DFT results

Heusler Ru₂HfSn / DFT-r2SCAN / plasma energy ħω_p: 0.70 eV / RMS Fermi velocity: 3.12 ×10⁵ m/s / figure of merit ρ0λ: 404 ×10⁻¹⁶ Ω m²